DFT results

Formula  Symmetry  Functional  Result
triclinic RbTeS3  P-1  r²SCAN+rVV10  average net Bader charge per Rb atom 0.83 e; average net Bader charge per Te atom 1.24 e; average net Bader charge per S atom -0.69 e
orthorhombic La2IrAg  Pnma  r2SCAN  average net Bader charge per La atom 1.34 e; average net Bader charge per Ir atom -1.75 e; average net Bader charge per Ag atom -0.94 e